First-principles data

When MgAl2SiN4 (#121) is calculated with r2SCAN, the bulk elastic modulus is 202 GPa.